DFT results

Y2RuMg (space group P4/mmm) by HSE06 -> volume 24 Å³ per atom